We ran HSE06 on Ba2SrS3 (010) in Immm, no. 71 (film 9.3 angstroms in thickness) and found that its average nearest-neighbour interatomic distance is 3.075 Å, its slab thickness d between the centres of the outermost atoms is 6.273 Å and its shortest interatomic distance d_min is 3.000 Å.
We ran r2SCAN on the point defect V(Ta)^{0} in TaIr7 in Fm-3m, no. 225 (supercell of 32 atoms) and found that its DOS within ~0.4 eV of E_F is 0.752 states/eV per atom.